{"compound": "HgZnS2", "space_group": "P63mc", "method": "PET-OMat-S (machine-learned potential)", "elastic modulus C44 [GPa]": 21.64, "νH": 0.324, "longitudinal sound velocity vl (polycrystalline) [km s⁻¹]": 3.868, "isotropic aggregate VS [km s⁻¹]": 1.974, "Debye temperature derived from elastic moduli [K]": 230.2}
{"compound": "cadmoselite (CdSe)", "method": "DFT-PBE", "electron band mass [m_e]": 0.05, "observed": "electron mass = 0.13 m_e (at Γ)"}
{"compound": "GaAlAs2", "space_group": "P3m1", "system": "P3m1-type order, 17% pairs of dissimilar atoms", "method": "SCAN", "theoretical band gap Eg [eV]": 1.18}
{"compound": "Zr3S2Se4", "space_group": "C2/m", "system": "constrained to the Sn3S2Se4 lattice", "method": "PBE+D3(BJ)", "theoretical band gap Eg [eV]": 0.34}